Computed values

* a-InGaZnO₄ obtained at a quenching rate of 270 K ps⁻¹, In atom (bonded to 6 O at 2.08 to 2.36 Å), defect-free, quenched sample 7: HSE06 on r²SCAN geometries (remark: such values missed their lab check, which had only other elements; a learned potential made the glass; the sign means little, as η is near 1) quadrupole coupling C_Q of ¹¹⁵In 194 MHz
* rutile-type TiO₂, (100) film at -0.5% biaxial strain, space group Pnnm, the ideal rutile cell's axes, single domain at 0 K and fixed strain: r²SCAN+rVV10 with PBEsol's Born charges and ε∞ (remark: this method missed its lab check; undoped rutile TiO2 comes out much too soft) permittivity between fields of ±1 MV/cm (normal to the film) 205, polarization induced by 1 MV/cm (normal to the film) 18.07 μC/cm², energy density stored at 1 MV/cm (normal to the film) 8.16 J/cm³
* the reaction SiCl2I* → SiCl2* + I* on Si-terminated TiSi(210) (axes b < c < a): harmonic transition-state theory on r²SCAN+rVV10//rev-vdW-DF2 (remark: the same calculation in rev-vdW-DF2 missed its lab check on barriers) log10 of the forward rate constant in s⁻¹ (200 °C) 11.8, log10 of the forward rate constant in s⁻¹ (300 °C) 11.9, log10 of the forward rate constant in s⁻¹ (400 °C) 12.0, log10 of the backward rate constant in s⁻¹ (300 °C, per site at unit coverages) 11.8
* CCHCHCHCC adsorbate on a Si/Ti-terminated (131) slab of C54-type TiSi₂ (bulk axes a < b < c): optB88-vdW//rev-vdW-DF2 (remark: the same calculation in rev-vdW-DF2 missed its lab check) formation energy (against CH4(g) and H2(g)) 6.45 eV
* O-site N dopant in amorphous InGaZnO (In/Ga/Zn = 2/2/1), at an O site originally bonded to Ga at 1.86 Å, Ga at 1.92 Å, In at 2.17 Å: DD-PBE0 (remark: a learned potential made the glass; not checked against measurements, and a related check on crystals missed; a single hole may be bound too weakly; one site in one model) transition level below conduction band (+1/0) 1.66 eV, transition level below conduction band (0/-1) 1.41 eV, transition level above valence band (+1/0) 1.79 eV, transition level above valence band (0/-1) 2.04 eV
* aqueous-phase scission of the indium–oxygen bond in In(OH)₂(H₂O)-OIn(OH)₂(H₂O) (a molecular model for In₂O₃) by HBr, 3 further explicit waters, etchant at 1 mol/L, its parts already together, a path on which the metal first binds the new group: B3LYP-D4/C-PCM (remark: this method missed its lab check; a structure keeps a stray imaginary mode; the metal has fewer neighbors than in many solids, so may react far more easily than its film; the metal may hold too few waters; ωB97M-V's barriers on metals are below measured ones; forms with a further bridge, which can be much lower, were left out) Gibbs energy rise at 25 °C (between the two points that set ωB97M-V's barrier) 28.9 kJ/mol
* gas-phase electron-impact dissociative ionization e + NbF₂Cl → NbF₂⁺ + Cl + 2e: CCSD(T)//ωB97X-D3(BJ) (remark: not checked against measurements) thermochemical threshold energy at 0 K 12.50 eV
* oxygen-transfer redox reaction CuCl(g) + N₂O(g) → CuOCl(g) + N₂(g): PW6B95-D3(BJ)//ωB97X-D3(BJ) (remark: the same calculation in ωB97M-V missed its lab check on activation energies) transition-state enthalpy at 298 K (relative to the separated reactants, triplet path, step 1 of 2) 164.5 kJ/mol
* gas-phase DEA reaction RhFCl₂ + e⁻ → RhCl₂ + F⁻: r²SCAN-D4//ωB97X-D3(BJ) (remark: not checked against measurements) thermochemical threshold energy at 0 K 0.05 eV
* the gas-phase reaction As(OEt)3 → As(OEt)2 + OEt: ωB97M-V//PBE0-D3(BJ) (remark: not checked against measurements) bond dissociation enthalpy at 298 K 319.0 kJ/mol, Gibbs energy of reaction at 298 K and 1 bar 260 kJ/mol, Gibbs energy of reaction at 500 K and 1 bar 217 kJ/mol, Gibbs energy of reaction at 700 K and 1 bar 174 kJ/mol
* a-SiO₂ (4.1 OH/nm²), H2 adsorbed on a full inhibitor layer of bis(dimethylamino)dimethylsilane (bound by SiMe2(NMe2)2 + H* → SiC4H12N* + C2H7N; 2.1 per nm²), 1.45 nm² cell: r²SCAN+rVV10 (remark: one patch of a glass that a learned potential made; the slab has a lower form) change in the cell's dipole moment on adsorption (positive if its positive end points outward) -0.02 e Å, zero-point correction to the adsorption energy 0.07 eV, harmonic entropy of adsorption (250 °C, 1 bar) -86 J/(mol K)
* atomic O adsorbed on Si-terminated PtSi(011) (axes b < a < c), 1.58 nm² cell: r²SCAN+rVV10//rev-vdW-DF2 (remark: not checked against measurements; the surface itself rearranges; lies above a mixture of thinner and denser layers in rev-vdW-DF2; may be far too high, as forms that rebuild the surface were set aside) mean formation energy per adsorbate (10.1 per nm², against O2(g)) -2.94 eV
* gallium interstitial in amorphous WN, relaxed from the largest voids, mean over sites: RPBE on r²SCAN geometries (remark: not checked against measurements; a learned potential made the glass; the glass settled further at some sites) solution energy (against bulk Ga) 1.01 eV
* gas-phase reaction Ga(SiH₃)₂⁻ → Ga(SiH₃) + SiH₃⁻: ωB97M-V//ωB97X-D3(BJ) (remark: not checked against measurements) dissociation energy at 0 K 1.91 eV
* gas-phase dissociative electron attachment e⁻ + AuMe2 → AuMe + CH3⁻: ωB97M-V//ωB97X-D3(BJ) (remark: not checked against measurements) thermochemical threshold energy at 0 K 1.03 eV
* pseudomorphic Al0.5Ga0.5N on GaN(0001), N atom (bonded to 4 Ga at 1.94 to 1.96 Å; 6.1 Å into the GaN from the interface at the N face (000-1) of GaN) in a stack: HSE06 ΔSCF (remark: atoms' shifts narrowly missed their lab check; one small model of the interface; the alloy is an ordered stand-in) core-level N 1s binding-energy shift (relative to the mean line inside the GaN) 0.00 eV
* amorphous In-Ga-Zn oxide (In:Ga:Zn = 1:3:2), Ga atom (bonded to 4 O; 3.50 Å from the defect) at interstitial H (charge -1; as H on metal; nearest metals Zn at 1.6 Å, Ga at 1.8 Å, Zn at 2.8 Å, Zn at 2.9 Å and Ga at 2.9 Å): r2SCAN (remark: such values missed their lab check; a learned potential made the glass; usually not the lowest form at this charge) quadrupole coupling C_Q of ⁷¹Ga -9.6 MHz, field-gradient asymmetry η 0.36
* silicon (Si) [Fd3̄m, no. 227], under a constant hydrostatic tension of 2 GPa, in tension along [100], other stresses relaxed, stress and strain counted from the hydrostatic state: RPBE true tensile stress (at 30% tensile strain) 24.0 GPa, true tensile stress (at 32.5% tensile strain) 22.9 GPa
* Langmuir–Hinshelwood step NH₃* + O* → NH₂* + OH* on the (110) surface of Mo precovered with 8.0 O per nm², 1.12 nm² cell: rev-vdW-DF2 (remark: not checked against measurements) reaction energy (each species adsorbed separately) 0.29 eV
* Ta(NtBu)(NEt2)3 adsorbed on amorphous Al2O3 with 7.2 OH per nm², coverage 0.45 per nm², intact: RPBE-D3//r²SCAN+rVV10 (remark: not checked against measurements; one small patch, and a learned potential made the glass; the surface is metastable, as it has a lower form; at best metastable, as a reacted form is lower in r2SCAN+rVV10) adsorption energy (negative if bound) -1.30 eV
* HfO₂/SiO₂ bilayer on (110) silicon, O atom (bonded to 2 Si at 1.60 to 1.61 Å with an angle of 141°; 2.6 Å into the amorphous SiO2 from the SiO2/HfO2 interface nearest the channel's lower face) in a stack: PBEsol ΔSCF on HSE06 geometries (remark: atoms' shifts narrowly missed their lab check; one small model of the interface) core-level O 1s binding-energy shift (relative to the mean line inside the amorphous SiO2 on the channel's upper face) -0.26 eV, initial-state part of the O 1s shift (relative to the mean line inside the amorphous SiO2 on the channel's upper face) -0.37 eV, final-state (screening) part of the O 1s shift (relative to the mean line inside the amorphous SiO2 on the channel's upper face) 0.11 eV
* the gas-phase dissociative electron attachment e⁻ + InHI → InH⁻ + I: CCSD(T)//ωB97X-D3(BJ) (remark: not checked against measurements) thermochemical threshold energy at 0 K 1.21 eV
* ditungsten carbide (W₂C) [P3̄1m, no. 162], hydrogen interstitial (Hᵢ), another low site, H takes a site of C and pushes that atom out, H next to 6 W, host C displaced off the lattice sites, 0.42 Å from the nearest ideal C site: r2SCAN shortest H-W distance 1.90 Å
* amorphous hydrogenated silicon carbonitride (a-SiCN:H) containing 21 at.% hydrogen (Si₄₆N₃₂C₂₆H₂₈ model), one NH3 molecule, at one cell's bottleneck, in a ring of 9 Si, 4 C and 5 N atoms, centred 1.39 Å from the nearest atom of the undisturbed glass, closest contact H to H 1.69 Å, at the transition state: r²SCAN+rVV10 (remark: the glass is a bond-switching model; for the intact gas, which may also react with the glass) harmonic wavenumber of the guest with the glass held still (7th highest mode) 650 cm-1, harmonic wavenumber of the guest with the glass held still (8th highest mode) 500 cm-1, harmonic wavenumber of the guest with the glass held still (9th highest mode) 400 cm-1, harmonic wavenumber of the guest with the glass held still (10th highest mode) 390 cm-1, harmonic wavenumber of the guest with the glass held still (11th highest mode) 330 cm-1
* neodymium-doped HfO₂ in the polar Pca2_1 phase, Nd on 6.25% of cation sites with compensating V_O on 1.56% of O sites, (111) film at 0% biaxial strain, one quasi-random Hf30Nd2O63 cell, single domain, axis 1 the long one and 3 along the polarization as counted from fluorite: r²SCAN+rVV10 (remark: not checked against measurements) piezoelectric constant e33 -1.44 C/m², piezoelectric constant e31 -1.52 C/m², piezoelectric constant e32 -1.50 C/m², piezoelectric constant e15 -0.24 C/m², piezoelectric constant e24 0.60 C/m²
* 4H-silicon carbide, lithium-on-carbon substitution (LiC), 4H polytype, quasi-cubic (k) C site, charge +3, Li relaxed off the site, like an interstitial beside a vacancy, no free-carrier scattering, 1e20 defects/cm³: HSE06 (partly with r²SCAN force constants) + T-matrix and Boltzmann transport (remark: the same calculation in r2SCAN missed its lab check on dopants that give free carriers; the defect's scattering is probably a little low; from a small supercell, whose images affect the defect strongly) mean phonon-defect scattering rate from the force-constant change alone (2 THz) 0.64 ns⁻¹, mean phonon-defect scattering rate from the force-constant change alone (3 THz) 84 ns⁻¹, mean phonon-defect scattering rate from the force-constant change alone (4 THz) 29 ns⁻¹, mean phonon-defect scattering rate from the force-constant change alone (6 THz) 180 ns⁻¹, mean phonon-defect scattering rate from the force-constant change alone (8 THz) 120 ns⁻¹, mean phonon-defect scattering rate from the force-constant change alone (12 THz) 150 ns⁻¹
* amorphous WO3 with 4.1 OH per nm² (a model of tungsten's native oxide), reaction [C4H12NSi]H* + Hf(NMe2)4 → [C4H12NSi]Hf(NMe2)3* + HNMe2 (Hf(NMe2)4 = tetrakis(dimethylamido)hafnium) at a full inhibitor layer of bis(dimethylamino)dimethylsilane (bound by SiMe2(NMe2)2 + 2 H* → SiC4H13N* + C2H7N; 2.0 per nm²), 1.46 nm² cell: r²SCAN+rVV10 (remark: not checked against measurements; a structure isn't fully relaxed; from a constrained structure, not a true saddle; one patch of a glass that a learned potential made; other bonds change too; the reference layer relaxed to a lower form) transition-state energy (relative to the separated reactants) 0.45 eV
* one Zn atom on a free-standing 1H-TaS₂ sheet with an isolated Ta vacancy, where it lands: rev-vdW-DF2 (remark: the same calculation in r2SCAN+rVV10 missed its lab check) distance from the sheet's mid-plane 1.53 Å
* Σ3 (111)[11̄0] STGB in fcc Ag: PBEsol (remark: the same calculation in r2SCAN missed its lab check; sensitive to the k-points) grain boundary energy 0.009 J/m²
* copper (Cu) [Fm3̄m, no. 225], B_i–Cl_Cu defect pair, 108-site supercell, 3.39 Å apart, sharing no host neighbours, B beside 6 Cu: PBEsol on rescaled r²SCAN geometries (remark: not checked against measurements; the lone B has another site of nearly the same energy) binding energy (positive if they attract) 0.109 eV
* pristine Pt(111), reaction HfCl4 → HfCl3* + Cl* at a full inhibitor layer of trimethoxy(propyl)silane (bound by Si(nPr)(OMe)3 → SiC6H15O3* + ½ H2; 1.8 per nm²), 1.67 nm² cell, gas at 10 Pa: transition-state theory on rev-vdW-DF2//r²SCAN+rVV10 (remark: not checked against measurements; from a constrained structure, not a true saddle; the product can fall back, so it assumes a further step that takes 1 s; the top may be a constrained point on the way into the layer; with estimated vibrations) log10 of the net rate per site in s⁻¹, ignoring competing reactions (150 °C) -3.7, log10 of the net rate per site in s⁻¹, ignoring competing reactions (250 °C) -5.0, log10 of the net rate per site in s⁻¹, ignoring competing reactions (350 °C) -6.2
* Al₂O₃/As-terminated GaAs(001), Al atom (bonded to 3 O at 1.80 to 1.83 Å and 1 As at 2.41 Å; 1.3 Å into the amorphous Al2O3 from the interface) in a stack: HSE06 (remark: one small model of the interface) intrinsic-atomic-orbital (IAO) charge of Al (ground state) 1.10 e